Simulation summary

LaY₂Tl₃S₃TeSe₂ [Cm] | DFT-PBEsol | harmonic average of the effective mass of holes over crystal directions 0.351 mₑ | Hill shear modulus 21.15 GPa | Hill-averaged Young's modulus 54.18 GPa | ω_max(Γ) of the simulation cell 232.1 1/cm | mixing enthalpy with respect to Cm La₃Tl₃S₃TeSe₂ and Cm Y₃Tl₃S₃TeSe₂ 5.544 meV per atom | ν_H 0.281
Mg₂ZnSTe₂ [Imm2] | DFT-PBEsol (remark: doubtful) | harmonic average of the effective mass of holes over crystal directions 0.369 mₑ
Ba₂AgSb [R3m] | DFT-PBEsol | harmonic average of the effective mass of holes over crystal directions 0.742 mₑ | Hill shear modulus 8.86 GPa | Hill-averaged Young's modulus 23.08 GPa | elastic constant C11 32.41 GPa | elastic constant C12 16.28 GPa
CaPS3 [R-3] | SG4 (remark: doubtful) | harmonic average of the effective mass of holes over crystal directions 1.584 mₑ
RbNa₅H₆ [P6̄2m] | DFT-r2SCAN (remark: doubtful) | harmonic average of the effective mass of holes over crystal directions 1.565 mₑ
CuGa₃P₂Te₂ [P4̄m2] | TASK | harmonic average of the effective mass of holes over crystal directions 0.280 mₑ
LiNaGa₂S₄ [I4̄] | TM | harmonic average of the effective mass of holes over crystal directions 0.721 mₑ
LiLuSiCO6 [R3] | DFT-PBEsol (remark: doubtful) | harmonic average of the effective mass of holes over crystal directions 3.114 mₑ
BaBi₂O₄ [R3̄m] | optB88-vdW | harmonic average of the effective mass of holes over crystal directions 1.037 mₑ | elastic constant C11 99.58 GPa | elastic constant C12 85.17 GPa | elastic constant C13 35.33 GPa | elastic constant C33 67.91 GPa
K2AlTlTe4 [I-42m] | DFT (LDA) | harmonic average of the effective mass of holes over crystal directions 0.593 mₑ | Hill shear modulus 13.78 GPa | Hill-averaged Young's modulus 34.70 GPa | ω_max(Γ) of the simulation cell 290.3 1/cm | mixing enthalpy with respect to I4/mcm KTlTe₂ and I4/mcm KAlTe₂ 7.066 meV per atom | ν_H 0.259
ordered Ge₀.₃₇₅Si₀.₆₂₅C [P3m1] | DFT-PBEsol | harmonic average of the effective mass of holes over crystal directions 0.586 mₑ | Hill shear modulus 171.8 GPa | Hill-averaged Young's modulus 404.1 GPa | elastic constant C11 457.9 GPa | elastic constant C12 108.7 GPa
Mg₃Zn₄Se₇ [R3] | r2SCAN+rVV10 | harmonic average of the effective mass of holes over crystal directions 0.393 mₑ
AgHg₂GaS₄ [I4̄2m] | DFT-r2SCAN | harmonic average of the effective mass of holes over crystal directions 0.287 mₑ | ω_max(Γ) of the simulation cell 331.9 1/cm
Cd₃Mg₃S₅Te [P3m1] | BEEF-vdW (remark: doubtful: the gap is so narrow that the bands may be inverted) | harmonic average of the effective mass of holes over crystal directions 0.267 mₑ
K2HfWO6 [Fm-3m] | vdW-DF3-opt2 (remark: doubtful) | harmonic average of the effective mass of holes over crystal directions 1.548 mₑ
Li₄CuNCl₂ [Immm] | DFT-r2SCAN (remark: doubtful) | harmonic average of the effective mass of holes over crystal directions 1.068 mₑ
ZnGaAlS₃O [P1] | DFT-PBEsol | harmonic average of the effective mass of holes over crystal directions 1.031 mₑ | Hill shear modulus 31.05 GPa | Hill-averaged Young's modulus 79.37 GPa | ω_max(Γ) of the simulation cell 686.2 1/cm | mixing enthalpy with respect to I4̄ ZnGaAlS₄ and I4̄ ZnGaAlO₄ 36.65 meV per atom | ν_H 0.278
CdZn₃S₃Se [Pmm2] | DFT-PBEsol | harmonic average of the effective mass of holes over crystal directions 0.325 mₑ | Hill shear modulus 27.16 GPa | Hill-averaged Young's modulus 72.20 GPa | ν_H 0.329 | isotropic aggregate V_P 4.757 km/s
RbBrF2 [P63/mmc] | MGGAC | harmonic average of the effective mass of holes over crystal directions 3.276 mₑ
Ag₂AcScSe₄ [P2/m] | DFT-r2SCAN (remark: doubtful) | harmonic average of the effective mass of holes over crystal directions 0.338 mₑ
InGaMgO₄ [Imma] | TASK | harmonic average of the effective mass of holes over crystal directions 1.422 mₑ
Ba4SnGeSeS7 [P1] | DFT-HSE06 (remark: doubtful) | harmonic average of the effective mass of holes over crystal directions 0.658 mₑ
Mg2FeH6 [Fm-3m], at 20 GPa | DFT-PBEsol (remark: doubtful) | harmonic average of the effective mass of holes over crystal directions 7.285 mₑ
Na₂InGaSe₄ [I4̄] | DFT-r2SCAN | harmonic average of the effective mass of holes over crystal directions 0.557 mₑ
BaScTe₃ [C2/m] | optB88-vdW (remark: doubtful: it relaxed to a cell whose proportions differ from the given one's by over 8%) | harmonic average of the effective mass of holes over crystal directions 0.653 mₑ
LaCuHfS4 [Imma] | GAM | harmonic average of the effective mass of holes over crystal directions 0.691 mₑ
Sr₄Mg₂Sb₃As [Cm] | DFT-PBEsol | harmonic average of the effective mass of holes over crystal directions 0.327 mₑ | Hill shear modulus 21.48 GPa | Hill-averaged Young's modulus 53.89 GPa | ω_max(Γ) of the simulation cell 259.4 1/cm | mixing enthalpy with respect to Cmc21 Sr₂MgSb₂ and Cmc21 Sr₂MgAs₂ 3.153 meV per atom | ν_H 0.254
AlInNb2O8 [P2] | HISS | harmonic average of the effective mass of holes over crystal directions 1.793 mₑ | Hill shear modulus 85.60 GPa | Hill-averaged Young's modulus 227.6 GPa | ω_max(Γ) of the simulation cell 867.3 1/cm | mixing enthalpy with respect to P2/c InNbO₄ and P2/c AlNbO₄ 32.12 meV per atom | ν_H 0.329
RbK₃Na₂P₂ [P3m1] | r2SCAN-L | harmonic average of the effective mass of holes over crystal directions 1.114 mₑ
CsInS2 [I-4m2] | mBJ (remark: doubtful) | harmonic average of the effective mass of holes over crystal directions 1.727 mₑ
Li2CdCl2Br2 [Cmmm] | DFT-HSE06 (remark: doubtful) | harmonic average of the effective mass of holes over crystal directions 0.766 mₑ
Na₂GeSeTe [P2₁/m] | DFT-r2SCAN (remark: doubtful) | harmonic average of the effective mass of holes over crystal directions 0.345 mₑ